DFT results

Formula; Space group; Case; Method; Calculated band gap [eV]
Sb₈Se₉; R-3m, No. 166; +2% biaxial strain in the (0001) plane; HSE06; 0.00